With DFT-PBEsol, we obtain for a (110)-oriented Ta$_3$Mo surface (Fm$\bar{3}$m) (4.6 Å slab) a theoretical band gap E$_g$ of 0.00 eV.